Simulation summary

- gas-phase reaction NbCl4(NH2) → NbCl4 + NH2: a collision-limit estimate on ωB97M(2)//PBE0-D3(BJ) (remark: not checked against measurements) log10 of the upper-bound first-order rate constant (s⁻¹) in the high-pressure limit at 200 °C -12.8, log10 of the upper-bound first-order rate constant (s⁻¹) in the high-pressure limit at 300 °C -7.4, log10 of the upper-bound first-order rate constant (s⁻¹) in the high-pressure limit at 400 °C -3.6
- HCl adsorbed on bare Ir(111), coverage 0.98 per nm², reacted: split into Cl (on Ir) and H (on Ir), 1 Cl-H bond opened: r2SCAN+rVV10 (remark: this method missed its lab check; other products may be lower) reactive adsorption energy from the gas (negative if exothermic) -1.51 eV
- amorphous mixed oxide of indium, gallium and zinc in the atomic proportions 2:1:1, In atom (bonded to 5 O and 1 H; to 6 O without the defect; 2.14 Å from the defect) at an O vacancy holding one H (charge -1; as H on metal; the missing O was bonded to 1 In, 1 Ga and 1 Zn; nearest metals Zn at 1.9 Å, In at 2.2 Å, Ga at 2.4 Å, Ga at 3.0 Å and Ga at 3.4 Å): DFT-r2SCAN (remark: such values missed their lab check, which had only other elements; a learned potential made the glass; metals trap two of the electrons, and in HSE06 such forms are almost never as stable as charge +1; includes a lasting rearrangement of the glass) QCC C_Q for In-115 -249 MHz, η (EFG) 0.60
- amorphous SiO₂ surface bearing 4.1 OH groups per nm², reaction O-H* + RuO4 → O-RuO3(OH)* at a full inhibitor layer of trimethoxy(phenyl)silane (bound by SiPh(OMe)3 + H* → SiC8H11O2* + CH4O; 2.1 per nm²), lateral cell area 1.45 nm², under 10 Pa of gas: transition-state theory on r2SCAN+rVV10 (remark: not checked against measurements; one patch of a glass that a learned potential made; the slab has a lower form; with estimated vibrations) log10 of the prefactor of the reaction from the adsorbed state in s⁻¹ at 250 °C 11.2, decadic logarithm of the rate coefficient in s⁻¹ for reaction out of the adsorbed state at 250 °C -0.6
- the gas-phase dissociative electron attachment e⁻ + SeMe(CF3) → SeMe + CF3⁻: CCSD(T)//ωB97X-D3(BJ) (remark: not checked against measurements) thermodynamic threshold (T = 0 K) 1.01 eV
- cubic Al (Fm3̄m, cubic), Mo_Al at the (111) intrinsic stacking fault: r2SCAN (VASP) relaxation volume at a bulk-like site far from the fault plane -2.5 Å^3
- Ru(0001), with a quarter layer of O in hcp hollows (2×2), B atom (in BH2; bonded to 2 H, and to O and 3 Ru of the surface) of reacted BH3 (split into BH2 (on O and Ru) and H (on Ru)), coverage 0.99 per nm²: RPBE ΔSCF on r2SCAN+rVV10 geometries (remark: not checked against measurements; other products may be lower) shift in B 1s core ionisation energy (binding energy plus adsorbate-free surface work function) relative to boron attached to 3 H in BH₃ gas -3.26 eV
- CoSi2 (Fm-3m), free-standing 1.77 nm thick (100) film, 13 atomic layers, both faces Si-terminated, 300 K, current along [011]: RPBE on rescaled r2SCAN geometries (remark: not checked against measurements) width-normalized ballistic conductance 19.3 G₀/nm, ballistic conductance normalised to cross-sectional area 0.834 ×10¹⁵ S/m², ballistic conductance per unit area relative to bulk 1.06, CRTA conductivity divided by the bulk value at identical τ 0.919
- N_O defect in a-In-Ga-O (In/Ga = 1/1): HSE06 (relaxed in HSE06) (remark: a learned potential made the glass; not checked against measurements, and a related check on crystals missed) standard deviation over sites of the effective correlation energy U 0.60 eV
- wurtzite GaN containing 4.17 at.% boron relative to total cations, σ = 0, single SQS configuration, Ga₄₆B₂N₄₈: r2SCAN+rVV10 (remark: not checked against measurements) static relative permittivity εr normal to c at constant strain 9.67, static dielectric constant along c at fixed strain 10.64
- anatase TiO₂ supercell of 8 formula units with 2 Y and 1 Mo substituting for Ti, lowest-energy configuration found, zero stress, space group P1, axes of the ideal anatase cell with a ≤ b: PBEsol on r2SCAN+rVV10 geometries (remark: not checked against measurements; the anatase cell is partly reconstructed) average molybdenum Born charge along a 4.59 e, average Born effective charge of Mo along the b axis 6.82 e, average Born effective charge of Mo along the c axis 5.40 e, average oxygen Born charge along a -2.71 e, average Born effective charge of O along the b axis -2.89 e, average Born effective charge of O along the c axis -2.37 e
- a-InGaZnO₄ cooled at a rate of 3 × 10¹² K/s, Zn atom (bonded to 4 O; 2.44 Å from the defect) at interstitial H (charge +1; as a hydroxyl; nearest metals Zn at 2.4 Å, In at 2.7 Å, Zn at 2.9 Å, Ga at 3.0 Å and Zn at 3.0 Å): DFT-r2SCAN (remark: not checked against measurements; a learned potential made the glass; includes a lasting rearrangement of the glass; without the cell's charged background, about 0.2 eV higher per unit of positive charge; with the core hole its sign may differ) Zn 1s binding energy shift in the initial-state approximation, relative to the Zn mean in the pristine film 0.09 eV, change in the atom's initial-state Zn 1s binding energy on introducing the defect 0.04 eV
- single Ag atom on free-standing ML 1H-MoS₂ with a pair of nearest-neighbour vacant S columns: HSE06+rVV10 on r2SCAN+rVV10 geometries (remark: not checked against measurements) through-sheet diffusion barrier from where the atom lands 2.74 eV
- Ge(100)-(2×1) with OH-Ge-Ge-H dimers, all oriented the same way along the row, reaction O-H* + BCl3 → O-BCl2* + HCl (first ligand exchange), 1.28 nm² surface cell: transition-state theory on HSE06-D3(BJ)//r2SCAN+rVV10 (remark: r2SCAN+rVV10 missed its lab check on barriers) common logarithm of the barrier-crossing frequency per free site, in s⁻¹, from the gas at 1 Torr and 400 °C 4.5, log10 of the rate constant in s⁻¹ from the adsorbed state at 100 °C -0.1, log10 of the rate constant in s⁻¹ from the adsorbed state at 200 °C 2.8, log10 of the rate constant in s⁻¹ from the adsorbed state at 300 °C 4.7, log10 of the rate constant in s⁻¹ from the adsorbed state at 400 °C 6.0
- CHF₂⁺ + CF₃ + 2e⁻ fragmentation channel of gas-phase C₂HF₅ under electron impact, parent molecule: pentafluoroethane: B2GP-PLYP-D3(BJ)//ωB97X-D3(BJ) (remark: this method's mean absolute error is over its lab check's limit) thermodynamic threshold (T = 0 K) 12.65 eV
- atomic N adsorbed on 4H-SiC(0001), with one OH on each top Si atom, coverage 1.02 per nm², reacted: NH (with H from the surface, on O): rev-vdW-DF2//r2SCAN+rVV10 (remark: not checked against measurements; an idealized termination; other products may be lower) reactive adsorption energy from the gas (negative if exothermic) -1.79 eV
- interstitial C atom at the boundary between fcc Rh grains meeting on (1 4̄ 1)/(1̄1 4̄ 5), asymmetric Σ27, 35.4°, site ranked 2 of 129 by stability with a machine-learned interatomic potential (1 = most stable), 1.09 solute atoms/nm²: LAK + Landauer transport (remark: the same calculation in r2SCAN missed its lab check on pure metals' clean boundaries) change in specific resistance relative to the clean grain boundary 0.009 fΩ m², area-specific resistance 0.441 fΩ m², mean reflection coefficient for electrons arriving from the (1 4̄ 1) grain 51.4 %, mean reflection coefficient for electrons arriving from the (1̄1 4̄ 5) grain 51.0 %, conductance per area from the Landauer formula 1.160 ×10¹⁵ S/m²
- short-circuited TaN(111)/GaN(0001)/TaN(111) capacitor with a wurtzite film and Ta-terminated electrodes, slab spanning 8 cation planes, NaCl-structure TaN constrained to the film's in-plane lattice, one domain: self-consistent HSE06 on r2SCAN+rVV10 geometries (remark: the same calculation in HSE06 missed its lab check; an interface reacted; a band edge is near the Fermi level in r2SCAN+rVV10, so carriers may spill into the film; in GaN, electron barriers came out too high and hole barriers too low; a hybrid is unreliable in the metal) electron Schottky barrier height with polarization pointing away from the interface 0.87 eV, conduction-band offset from the electrode Fermi level (P toward the interface) 0.55 eV, hole injection barrier at the electrode from which the polarization points away 2.40 eV, hole Schottky barrier height with polarization pointing toward the interface 2.72 eV
- the reaction COOH* → CO2* + H* on Mo(321): harmonic transition-state theory on rev-vdW-DF2 (remark: this method missed its lab check on barriers) log10 of the rate constant of the forward reaction in s⁻¹ at 200 °C 8.4, log10 of the rate constant of the forward reaction in s⁻¹ at 300 °C 9.1, log10 of the rate constant of the forward reaction in s⁻¹ at 400 °C 9.6, base-10 logarithm of the per-site reverse rate constant in s⁻¹ at 300 °C and unit coverages -2.5
- initially clean Si(100)-p(2×2) (asymmetric dimers) with 6.8 HF/nm² added, recoil ejection of F from the surface, PKA: outermost F with 1 F–Si bond to the surface, E_PKA = 8.629 eV, direction: outward normal, cell: 1.18 nm², temperature: 0 K, one trajectory: r2SCAN molecular dynamics elevation of F relative to its starting height at an elapsed time of 75.25 fs 3.54 angstrom
- gaseous SnH2Cl2, name: dichlorodihydridotin: binary-encounter-Bethe (BEB) theory on Hartree-Fock orbitals with an ωB97M-V threshold maximum of the total ionization cross section σ_ion(E) for electron collisions 10.5 Å²
- wurtzite CdS (P63mc), Ni on Cd's site: r2SCAN+rVV10 number of unpaired electrons in the +1 charge state 3, number of unpaired electrons in the 0 charge state 2, number of unpaired electrons in the -1 charge state 1, local magnetic moment on the Ni atom in charge state +1, within its PAW sphere 1.55 Bohr magnetons, local magnetic moment on the Ni atom in charge state 0, within its PAW sphere 1.48 Bohr magnetons, local magnetic moment on the Ni atom in charge state -1, within its PAW sphere 0.94 Bohr magnetons
- GaN (wurtzite), Zn content 25% and Mo content 8.33% of cation sites, zero stress, single Ga₃₂Zn₁₂Mo₄N₄₈ SQS, monodomain state: DFT-HSE06 (remark: the same calculation in r2SCAN+rVV10 missed its lab check) piezoelectric strain coefficient d33 2.7 pm/V, piezoelectric strain coefficient d31 -1.2 pm/V, piezoelectric strain coefficient d15 -2.2 pm/V, effective thin-film piezoelectric constant d33,f, clamped in plane, along c 1.99 pm/V
- polar orthorhombic (Pca21) ZrO2 with uncompensated vacancies on 1.56% of the O sites, (001) film at 0% biaxial strain, Zr32O63 cell: r2SCAN+rVV10 (remark: not checked against measurements) mean static dielectric constant at fixed strain 25.0, κ along the surface normal of the film (static, fixed strain) 26.8, average ion-clamped dielectric constant ε∞ 5.28, static dielectric constant for E ∥ a (long axis), clamped cell 21.6, κ along b (static, fixed strain) 26.8, static dielectric constant parallel to the polarization axis c at constant strain 26.8
- hydroxylated (0001) surface of α-Al₂O₃ at a bridging OH coverage of 15.3 nm⁻², band of the bend of OH bonded to two Al (mixed with the bend of CH bonded to two C and Hf; the 2nd highest in wavenumber of 4 such; 2 modes per cell) at the reacting site after the step O-H* + Hf(MeCp)2Me(OMe) → O-Hf(MeCp)2(OMe)* + CH4, cell area 1.4 nm²: rev-vdW-DF2 (remark: such values missed their lab check in r2SCAN+rVV10; the product may have lower forms) harmonic band position averaged over modes with intensities as weights 874 cm-1
- substitutional chlorine impurity (Cl_O) in amorphous In-Ga-Zn-O of composition In:Ga:Zn = 5:1:6, mean over sites, EF = E_CBM, vs. ½Cl₂ and ½O₂: HSE06 (relaxed in HSE06) (remark: a learned potential made the glass; not checked against measurements; the sites that gave a value needn't be typical; some sites trap no further electrons; some of its traps are shallow in r2SCAN, and may ionise in a larger cell) formation energy in charge state -1 3.26 eV
- the reaction Rh(C2H4)2Cp(g) + Al(CH3)3(g) + 20/17 H2(g) → RhAl(s) + 19/17 CpH(g) + 2 C2H4(g) + 41/17 CH4(g): optB88-vdW//rev-vdW-DF2 (remark: this method missed its lab check, putting depositions too far uphill) ΔE_elec of reaction -3.02 eV, ΔG_rxn (200 °C, each gas at 1 bar) -4.28 eV, ΔG_rxn (300 °C, each gas at 1 bar) -4.56 eV, ΔG_rxn (400 °C, each gas at 1 bar) -4.82 eV
- Si₃₆N₂₂C₂₈H₅₄ model of a-SiCN:H at 39 at% H, reaction Si-N + H2S → Si-SH + H-N of one molecule with one Si-N bond, at one 1.81 Å bond picked as typical, with the attacked Si bonded to 1 H, 1 N and 2 C, and the leaving N to 3 Si at angles of 109° and 123° to the bond, in the product: r2SCAN+rVV10 (remark: the glass is a bond-switching model) attacked-Si Bader charge 2.66 e, Bader charge on the leaving N atom -1.92 e, Bader charge on the S atom of the molecule -0.64 e, net Bader charge on the transferring H 0.40 e
- neutral Ni atom interacting with a neutral Lu atom in vacuum, lowest-lying state found, rV(r)/(Z_1Z_2) in atomic units: scalar-relativistic r2SCAN (remark: not checked against measurements) Coulomb screening factor for atoms 1.3 Å apart 0.00113, Coulomb screening factor for atoms 1.4 Å apart 0.000662, Coulomb screening factor for atoms 1.5 Å apart 0.000344, Coulomb screening factor for atoms 1.6 Å apart 0.000135, Coulomb screening factor for atoms 1.8 Å apart -9.52e-05, Coulomb screening factor for atoms 2 Å apart -0.000193
- oxygen-vacancy–nitrogen complex near the interface of an amorphous HfO₂ film on amorphous In₃GaZn₂O₈, in the amorphous In₃GaZn₂O₈, 6.4 Å away from interface 1: DFT-HSE06 (remark: one site in one model; a metastable level; the glass itself may hold the carrier; this method missed its lab check) thermodynamic transition level ε(0/-1) relative to the valence band maximum of amorphous In₃GaZn₂O₈ 1.73 eV
- the reaction cyclo[CH(CH2CH3)CH2CH2CH2CH2]* → cyclo[C(CH2CH3)CH2CH2CH2CH2]* + H* on Al/Co-terminated CoAl(110): harmonic transition-state theory on RPBE//rev-vdW-DF2 base-10 logarithm of the per-site reverse rate constant in s⁻¹ at 300 °C and unit coverages 7.4, log10 of the reactive sticking coefficient at 300 °C -19.1
- wurtzite GaN containing 25 at.% scandium relative to total cations, σ = 0, single SQS configuration, Ga₃₆Sc₁₂N₄₈: DFT-PBEsol (remark: not checked against measurements) square of the thickness-mode electromechanical coupling factor kt 6.8 %